Simulation summary

| formula | symmetry | method | compression modulus [GPa] |
|---|---|---|---|
| K2AuH5 | I4mm | PET-OMat-S (machine-learned potential) | 13 |
| SnSi5C6 | C222, No. 21 | r²SCAN | 209 |